Calculated properties

According to LAK on r2SCAN geometries, an H atom (neighbours Zn at 1.72 Å (which has 4 O), Zn at 2.02 Å (4 O), Zn at 2.02 Å (4 O); nearest O at 2.13 and 2.39 Å) with the most spin in its sphere at interstitial H (charge 0; as H on metal; nearest metals Zn at 1.7 Å, Zn at 2.0 Å, Zn at 2.0 Å, Zn at 2.7 Å and Zn at 3.1 Å) in non-crystalline In-Zn oxide of metal composition In:Zn = 1:3 (remark: a learned potential made the glass; the structure isn't a minimum in HSE06; this form is never the stable one in HSE06) has an isotropic hyperfine coupling a_iso(¹H) of 706 MHz, a smallest-magnitude eigenvalue of the ¹H hyperfine matrix of 703 MHz, a middle eigenvalue of the ¹H hyperfine matrix (ordered by magnitude) of 707 MHz and an A_max(¹H) (hyperfine principal value of largest magnitude) of 708 MHz.